| Compound | Symmetry | Case | lab value | Functional | Remark | Result |
|---|---|---|---|---|---|---|
| ordered W0.75Mo0.25STe | Pm, #6 | - | - | DFT (PBEsol) | - | near-Fermi-level density of states (DOS, window half-width ≈ 0.4 eV) 0.314 states/eV per atom |
| ordered InAs0.375P0.125Sb0.5 | P3m1, #156 | - | - | PET-OMAD-S (machine-learned potential) | - | elastic stiffness coefficient c44 17.86 GPa; highest Γ-point phonon frequency of the simulation cell 292.1 cm-1; excess enthalpy over a mechanical mixture of P3m1 In2AsSb and P3m1 In2PSb -0.311 meV per atom |
| ScTaC2 | P63/mmc, #194 | - | - | RPBE | - | near-Fermi-level density of states (DOS, window half-width ≈ 0.4 eV) 0.196 states/eV per atom |
| L12 YIn3 | - | V(Y)^{0}, 32-atom cell, In-rich | - | WC | doubtful: it includes the strain energy of another functional's geometry | defect formation energy 0.72 eV |
| zinc-blende GaAs | F-43m, #216 | (110) facet, 6.1 Å film | surface energy = 0.73 J/m² (single crystal, (110) face, indentation bend fracture) | PET-OMAD-S (machine-learned potential) | - | E_surf 0.66 J m-2 |
| ordered Ge1.5Si1.5N4 | C2, #5 | Ga(Ge) (site 1 of 2), 1 in 6 | - | DFT (PBEsol) | - | substitutional energy 0.67 eV |
| BaIn4Si3 | P4/mmm, #123 | Ge(Si) (8-fold site), 16.7% Ge | - | WC | - | near-Fermi-level density of states (DOS, window half-width ≈ 0.4 eV) 0.490 states/eV per atom |
| WSiC2 | P3m1, #156 | V(W)^{0}, 36-atom cell | - | MS2 | - | near-Fermi-level density of states (DOS, window half-width ≈ 0.4 eV) 0.328 states/eV per atom |
| ordered In0.5Al0.5P0.5As0.5 | R3m, #160 | (11-20) facet, 10.1 Å film | - | DFT (PBE) | doubtful: it includes the strain energy of another functional's geometry | E_surf 0.55 J m-2 |
| Ta3W2C5 | Immm | - | - | revPBE | - | mean atomic volume 11.0 Å³ per atom |
| ordered TiGe0.75Si1.25 | C2, #5 | Al(Ge) (site 2 of 3), 1 in 9 | - | DFT (LDA) | - | near-Fermi-level density of states (DOS, window half-width ≈ 0.4 eV) 0.394 states/eV per atom |
| WSTe | R3m | sheet, 4 layers | - | PBE+D3(BJ) | - | cleaving energy 0.87 J m-2 |